tetragonal LaFeIrSi$_{2}$ (I$\bar{4}$m2) was studied in hybrid DFT (HSE06), where its E$_{f}$ equals -0.71 eV atom⁻¹. Within rSCAN, cubic HfNiRhIn (F$\bar{4}$3m) (remark: doubtful: it includes the strain energy of another functional's geometry) is found to have an E$_{f}$ of -0.61 eV atom⁻¹. trigonal TiMo$_{3}$S$_{5}$Te$_{3}$ (P3m1) was studied in DFT (r2SCAN) (remark: doubtful: it includes the strain energy of another functional's geometry), where its E$_{f}$ equals -0.77 eV atom⁻¹. rhombohedral Nb$_{3}$MoS$_{8}$ (R3m) was studied in r2SCAN+D3(BJ), where its E$_{f}$ equals -1.22 eV atom⁻¹. Within RPA@r2SCAN, CoAl2 (Fm-3m) is found to have an E$_{f}$ of -0.21 eV atom⁻¹. Within WC, orthorhombic ordered Sr$_{0.5}$Ca$_{0.5}$Ga (Amm2) is found to have an E$_{f}$ of -0.51 eV atom⁻¹. Cs3RbO4 (C2) was studied in DFT (r2SCAN), where its E$_{f}$ equals -1.13 eV atom⁻¹. cubic BaSrTlTaO$_{6}$ (F$\bar{4}$3m) was studied in MACE-MPA-0+D3(BJ) (machine-learned potential), where its E$_{f}$ equals -2.62 eV atom⁻¹. Within LAK, orthorhombic AlSbO$_{4}$ (Cmcm) (remark: doubtful: it includes the strain energy of another functional's geometry) is found to have an E$_{f}$ of -2.15 eV atom⁻¹. Within PET-OMAD-S+D3(BJ) (machine-learned potential), GaBrI2 (C2/m) is found to have an E$_{f}$ of -0.86 eV atom⁻¹. Within hybrid DFT (HSE06), cubic Sc$_{3}$InS (Pm$\bar{3}$m) (remark: doubtful: it includes the strain energy of another functional's geometry) is found to have an E$_{f}$ of -1.01 eV atom⁻¹. Within DFT (r2SCAN), tetragonal K2 Mg1 Pb1 Te4 (I-42m, no. 121) is found to have an E$_{f}$ of -0.85 eV atom⁻¹. tetragonal K$_{2}$BeO$_{2}$ (I4/mmm) was studied in DFT (LDA), where its E$_{f}$ equals -1.95 eV atom⁻¹. Within PET-OMAD-S+D3(BJ) (machine-learned potential), trigonal MgCd$_{3}$SeTe$_{3}$ (P3m1) is found to have an E$_{f}$ of -0.43 eV atom⁻¹. LaZnGa3 (I-4m2) was studied in DFT (r2SCAN), where its E$_{f}$ equals -0.59 eV atom⁻¹. monoclinic Au$_{2}$Ga$_{2}$S$_{3}$Se (C2) was studied in DFT-PBEsol, where its E$_{f}$ equals -0.37 eV atom⁻¹.